Fm-3m ScS(100) on Pnma Ni2Si(001) was studied in r2SCAN+rVV10, where its work of separation W_sep equals 2.19 J/m^2, its smallest cross-interface atomic separation equals 2.17 Å and its ΔΦ (ScS relative to Ni₂Si) equals -2.00 eV.
Within r2SCAN with HSE06 band edges, CoSi2 on AlP(110) (remark: this method failed a lab check: a barrier's change between two contacts on one III–V crystal; this method failed a lab check: a barrier's change between two nitrides or other such compounds on Si or Ge) is found to have a ΦBn of 0.83 eV and a ΦBp of 1.42 eV.
InSb/Mg₀.₇₅Cd₀.₂₅Te (substrate: InSb(110)) was studied in HSE06 + spin-orbit coupling (remark: this method failed a lab check: barrier for electrons), where its electron barrier from InSb into Mg0.75Cd0.25Te equals 1.024 eV.
Within r2SCAN, the interface between YZn and GaN(0001̄) is found to have an interface energy E_int of 0.30 J/m^2.
amorphous Si0.6Zr0.4O1.22N0.52 on 4H-SiC was studied in r2SCAN with hybrid band edges (remark: a learned potential made the glass; this method failed a lab check: barrier for electrons), where its ΔEc (Si₀.₆Zr₀.₄O₁.₂₂N₀.₅₂ relative to 4H-SiC) equals 0.852 eV.
ML GaSe contacted by Ni(100) was studied in r2SCAN+rVV10 with HSE06 band edges (remark: this method failed a lab check: a barrier's change between two contacts, against spectra), where its ΦBn equals 0.938 eV and its ΦBp equals 2.05 eV.
the ZnSe(110) [F4̄3m]/CdSnP₂(110) [I4̄2d] heterointerface was studied in r2SCAN+rVV10 (remark: not checked against measurements), where its hole barrier from ZnSe into CdSnP₂ equals -0.40 eV and its electron barrier from CdSnP₂ into ZnSe equals 0.54 eV.
the interface between Ti₂Pd₃ and Si(110) was studied in r2SCAN, where its interface energy E_int equals 0.02 J/m^2.
the Lu₂WO₆(001) [P2/c]/PbSe(110) [Fm3̄m] heterointerface was studied in r2SCAN+rVV10 with HSE06 band edges, where its hole barrier from Lu₂WO₆ into PbSe equals -3.31 eV.
Within r2SCAN, the interface between Ti₂AlC and 4H-SiC(0001) is found to have an interface energy E_int of -0.98 J/m^2.
Within r2SCAN, the interface between YSi and GaSb(001) is found to have an interface energy E_int of -0.05 J/m^2.
the interface between ScZn₁₂ and α-Ga₂O₃(0001) was studied in r2SCAN with HSE06 band edges (remark: this method failed its lab check), where its ΦBn equals 0.35 eV and its ΦBp equals 4.28 eV.
Within r2SCAN+rVV10, P-3m1 Co2AlSi2(01-11) on Fd-3m HfMo2(100) is found to have a work of separation W_sep of 4.30 J/m^2, a smallest cross-interface atomic separation of 2.38 Å and a ΔΦ (Co₂AlSi₂ relative to HfMo₂) of 0.87 eV.
Within r2SCAN+rVV10 with HSE06 band edges, P63/m Si3N4(11-20) on F-43m InAs(110) is found to have a hole barrier from Si₃N₄ into InAs of -2.57 eV and an electron barrier from InAs into Si₃N₄ of 2.93 eV.
the interface between Zr₂Rh and AlGaN₂(101̄0) was studied in r2SCAN with HSE06 band edges (remark: this method failed its lab check), where its ΦBn equals 1.69 eV and its ΦBp equals 2.49 eV.
Within r2SCAN+rVV10, Co(0001) on ScN(001) (rock salt structure) (remark: this method failed its lab check) is found to have a work of separation W_sep of 1.80 J/m^2, an interfacial work of adhesion (bounded above by 2γ of the metal) of 1.80 J/m^2 and an equilibrium wetting angle θeq of 107 degrees.
Within r2SCAN+rVV10, Os(0001) on HfO2(210) (polar orthorhombic hafnia structure) is found to have an interfacial spacing d of 1.98 Å.
Within r2SCAN+rVV10, NaCl(100) [Fm3̄m] on a Ba₂In₂O₅(100) [Ima2] substrate is found to have a work of separation W_sep of 0.45 J/m^2, a smallest cross-interface atomic separation of 2.24 Å and an interfacial dipole shift of 0.77 eV.
Within r2SCAN+rVV10 with HSE06 band edges, the SrCN₂(011̄2) [R3̄m]/Bi₂Al₄O₉(010) [Pbam] heterointerface is found to have a hole barrier from SrCN₂ into Bi₂Al₄O₉ of 1.47 eV and an electron barrier from Bi₂Al₄O₉ into SrCN₂ of 2.01 eV.
the Si₃Ge(210) [P4̄m2] [diamond structure (310)]/Ba₃TiS₅(001) [I4/mcm] heterointerface was studied in r2SCAN+rVV10 with HSE06 band edges, where its hole barrier from Si₃Ge into Ba₃TiS₅ equals 0.83 eV and its electron barrier from Ba₃TiS₅ into Si₃Ge equals -0.55 eV.
Ag(111) [Fm3̄m] on a NiTiO₃(0001) [R3̄] substrate was studied in r2SCAN+rVV10 (remark: this method failed a lab check: work of separation), where its work of separation W_sep equals 1.12 J/m^2.
Pca21 ZrO2(110) on F-43m GaSb(110) was studied in r2SCAN+rVV10 with HSE06 band edges, where its hole barrier from ZrO₂ into GaSb equals -4.23 eV and its electron barrier from GaSb into ZrO₂ equals 0.65 eV.
Within r2SCAN+rVV10, NiSi₂(111) [Fm3̄m] on a Mg₃Sb₂(0001) [P3̄m1] substrate (remark: this method failed a lab check: work of separation) is found to have a work of separation W_sep of 1.30 J/m^2.
Within r2SCAN+rVV10, Fm-3m Ag(111) on Pnma SrZnO2(001) is found to have a smallest cross-interface atomic separation of 2.27 Å and an interfacial dipole shift of 0.95 eV.
the TiO₂(100) [P4₂/mnm]/GaN(100) [F4̄3m] heterointerface was studied in r2SCAN+rVV10 with HSE06 band edges, where its hole barrier from TiO₂ into GaN equals -0.24 eV and its electron barrier from GaN into TiO₂ equals 0.13 eV. As measured, the interface of GaN with TiO2 has a valence band offset of 0.09 eV (GaN's edge is the higher, oxidised Ti film, XPS) and a conduction band offset of 0.34 eV (GaN's edge is the higher, oxidised Ti film, XPS).
Within r2SCAN with HSE06 band edges, the a-HfO₂/crystalline Mo₃Pt interface, with 7 interfacial O atoms per nm² (remark: a learned potential made the glass; doubtful) is found to have a ΦBp of 3.048 eV.
the interface between RuZn₃ and O-terminated diamond(001) was studied in r2SCAN, where its interface energy E_int equals -2.10 J/m^2.
Within r2SCAN+rVV10 with HSE06 band edges, AlN(112̄0) [P6₃mc] contacted by LaRh₂(110) [Fd3̄m] (remark: this method failed a lab check: a barrier's change between two metals on one substrate) is found to have a ΦBn of 2.85 eV and a ΦBp of 2.79 eV.
Si₃Ge (space group P4̄m2, no. 115) was studied in r2SCAN+rVV10, where its calculated band gap with SOC equals 0.43 eV.
Zr3Ga2 on Si(001) was studied in r2SCAN with HSE06 band edges (remark: this method failed its lab check), where its ΦBn equals 0.12 eV and its ΦBp equals 1.00 eV.
Within r2SCAN, the a-Al₂O₃/Ti₃Mg interface (remark: a learned potential made the glass) is found to have a metal work function after separation from the dielectric of 3.373 eV and a work of separation W_sep without relaxation of 2.916 J/m^2.
Within r2SCAN+rVV10 with HSE06 band edges, AgAuF₄(112) [I4/mcm] contacted by ZrSi(001) [Cmcm] (remark: this method failed a lab check: a barrier's change between two metals on one substrate) is found to have a ΦBn of 0.47 eV and a ΦBp of 1.83 eV.